Simulation summary

isolated slab with 8 metal-atom layers built from bulk ferroelectric Pca21 ZrO<sub>2</sub> in the (011) orientation, c as polar axis, positive polar surface functionalized with OH⁻ and negative one with H⁺, areal density 2 per 38 Å² each
functional: r2SCAN+rVV10
remark: not checked against measurements
mean cation Bader charge in cation layer 7 (counted from the polarization's positive face): 2.67 e
mean cation Bader charge in cation layer 8 (counted from the polarization's positive face): 2.61 e